{"formula": "gas-phase dissociative ionization e⁻ + Sb(vinyl)2 → Sb(vinyl) + C2H3⁺ + 2 e⁻", "xc": "ωB97M-V//ωB97X-D3(BJ)", "remark": "not checked against measurements", "thermochemical onset at 0 K [eV]": 11.18}
{"formula": "gaseous WO2(OMe)", "case": "name: methoxodioxotungsten", "xc": "binary-encounter-Bethe (BEB) theory on Hartree-Fock orbitals with an ωB97M-V threshold", "remark": "not checked against measurements; Hartree-Fock's electronic state may differ from DFT's", "electron-impact ionisation rate coefficient for Maxwellian electrons at kT = 2 eV [m³/s]": 1.3e-16, "electron-impact ionisation rate coefficient for Maxwellian electrons at kT = 3 eV [m³/s]": 1.2e-15, "electron-impact ionisation rate coefficient for Maxwellian electrons at kT = 5 eV [m³/s]": 9.6e-15, "electron-impact ionisation rate coefficient for Maxwellian electrons at kT = 10 eV [m³/s]": 5.8e-14}
{"formula": "adsorbate-free Ru (0001) facet", "case": "C atom (bonded to H and 2 C, and to Ru of the surface; one of 4 alike) of intact adsorbed MgCp2, coverage 0.99 per nm²", "xc": "PBEsol ΔSCF on r2SCAN+rVV10 geometries", "remark": "its lab check passed, but had no case like this; partly dissociated, with a bond stretched by over 18%", "C 1s XPS peak position on a Fermi-referenced binding-energy scale calibrated with one measured line [eV]": 284.15}
{"formula": "amorphous mixed oxide of indium, gallium and zinc in the atomic proportions 5:1:3", "case": "O atom (bonded to 3 In at 2.11 to 2.21 Å), defect-free, quenched sample 1", "xc": "LAK on r2SCAN geometries", "remark": "such values missed their lab check; a learned potential made the glass", "C_Q (e²qQ/h) of ¹⁷O [MHz]": -3.31}
{"formula": "molybdenum", "sg": "Im-3m", "case": "B_i diffusion, at the highest saddle for diffusion in three dimensions, B next to 4 Mo", "xc": "r2SCAN", "net Bader charge of boron [e]": -0.82, "B Bader volume [Å3]": 8.8}
{"formula": "SiI4 on clean W(110)", "case": "coverage 0.88 per nm², reacted: split into Si (on W) and 4 × I (on W), 4 I-Si bonds opened", "xc": "rev-vdW-DF2", "shortest Si-W bond length between adsorbate and surface [angstrom]": 2.44}
{"formula": "SrPdIn4", "sg": "Cmcm", "case": "r2SCAN structure, axes a < c < b", "xc": "r2SCAN", "⟨v_F⟩ [×10⁵ m/s]": 8.70}
{"formula": "CH3N(CH)CH3 adsorbed on the Cu(111) surface", "xc": "rev-vdW-DF2", "remark": "this method missed its lab check", "formation energy referenced to gas-phase CH4, NH3 and H2 [eV]": 3.48}
{"formula": "tetragonal (P42/nmc) ZrO2", "case": "clamped to the polar phase's (001) plane at +1% biaxial strain, in its own lowest orientation", "xc": "r2SCAN+rVV10", "mean BEC of Zr [e]": 5.41, "mean BEC of O [e]": -2.71}
{"formula": "the aqueous cleavage of the In-Sb bond of InCl2(H2O)-SbH2 (a cluster model of InSb) by HCl", "case": "3 further explicit waters, etchant at 1 mol/L, its parts already together, a path on which the metal first binds the new group", "xc": "ωB97M-V/C-PCM//B3LYP-D4", "remark": "this method missed its lab check; includes the metal's uptake of water; the metal may hold too few waters", "relative Gibbs energy of the pre-reactive complex (25 °C, separated reactants as zero) [kJ mol⁻¹]": 12.0, "ΔG of TS1 for In-Cl bond formation at 25 °C with respect to the separate reactants [kJ mol⁻¹]": 28.4, "ΔG of the first intermediate (bond unbroken, new non-aqua ligand on the metal) vs. separated reactants at 25 °C [kJ mol⁻¹]": -11.6, "Gibbs free energy change from the isolated reactants to the second transition state (involving 2 H transfers) at 25 °C [kJ mol⁻¹]": 82.9, "second-intermediate free energy referenced to the free reactants (bond not yet broken, entering group other than water bonded to the metal, 25 °C) [kJ mol⁻¹]": 13.0, "free energy of the product complex with respect to the isolated reactants at 25 °C [kJ mol⁻¹]": -14.1}
{"formula": "an O vacancy near the interface of amorphous HfO2 on amorphous Al2O3", "case": "0.1 Å into the amorphous Al2O3 from interface 1, total charge 0, reaction: the O vacancy + H2 → 2 H on its cations", "xc": "r2SCAN", "remark": "one path at one site in one model; not checked against measurements", "total-energy change from initial to final state [eV]": -1.19}
{"formula": "the gas-phase reaction BiMe3 + NH3 → BiMe2(NH2) + CH4", "xc": "ωB97M(2)//PBE0-D3(BJ)", "remark": "not checked against measurements; the barrier from the reactants' complex may be much higher", "Δ‡H (one step, 298 K, from separated reactants) [kJ mol⁻¹]": 182.6}
{"formula": "a-Al2O3 with an OH site density of 7.2 sites/nm²", "case": "HfCl4 adsorbed on a full inhibitor layer of ethanol (bound by EtOH + OH* → C2H5O* + H2O; 5.4 per nm²), 1.11 nm² cell", "xc": "transition-state theory on ωB97M-V//r2SCAN+rVV10", "remark": "not checked against measurements; one patch of a glass that a learned potential made; the slab has a lower form; with estimated vibrations", "Arrhenius activation energy of molecular desorption at 250 °C [eV]": 1.10, "log10 k_des (k_des in s⁻¹) for desorption of the intact molecule at 150 °C": 3.9, "log10 k_des (k_des in s⁻¹) for desorption of the intact molecule at 250 °C": 6.5, "log10 k_des (k_des in s⁻¹) for desorption of the intact molecule at 350 °C": 8.2}
{"formula": "InGaZnO4", "sg": "P2/m", "case": "Pt on Ga's site, Ga and Zn ordered in rows, charge +2, spin 1/2, about C1 symmetry, nucleus: Zn with 4 O at 1.94 to 2.10 Å, 3.51 Å from the atom with the most spin", "xc": "DD-PBE0 on HSE06 geometries", "⁶⁷Zn quadrupolar coupling constant C_Q [MHz]": 27.4, "spin-up minus spin-down electron count in the atom's Voronoi cell [electrons]": 0.009}
{"formula": "polar orthorhombic (Pca21) Hf0.5Zr0.5O2 with Al on 6.25% of the cation sites, compensating vacancies on 1.56% of the O sites and uncompensated vacancies on 1.56% of the O sites", "case": "stress-free, one quasi-random Hf15Zr15Al2O62 cell, uniform polarization reversal with the polar and spacer layers swapping roles", "xc": "r2SCAN+rVV10", "remark": "not checked against measurements", "ferroelectric switching energy barrier [meV per formula unit]": 53.0, "relative energy of the reversed state (initial state = 0, dopants not redistributed) [meV per formula unit]": 39.7, "half the switched polarization along c [μC cm⁻²]": 48.7}
{"formula": "gold", "sg": "Fm-3m", "case": "freestanding NW (wire axis ∥ [100], D = 0.87 nm), 14 atoms per repeat", "xc": "PBEsol on rescaled r2SCAN geometries", "remark": "this method missed its lab check on elements' work functions; partly reconstructed from the ideal cut", "work function [eV]": 5.38}